We ran optB88-vdW//rev-vdW-DF2 on the reaction Ir(EtCp)(CO)2* → Ir(CO)2* + (EtCp)* on Ir(111) (remark: the same calculation in rev-vdW-DF2 missed its lab check) and found that its intrinsic activation energy of the surface step, from the adsorbed reactant is 0.43 eV and its transition-state energy referenced to the vapour-phase reactant is -3.14 eV.
We ran rev-vdW-DF2 on the reaction CH3NH2* → CH3NH* + H* on Mo(111) (remark: this method missed its lab check) and found that its intrinsic activation energy of the surface step, from the adsorbed reactant is 0.76 eV and its transition-state energy referenced to the vapour-phase reactant is -0.50 eV.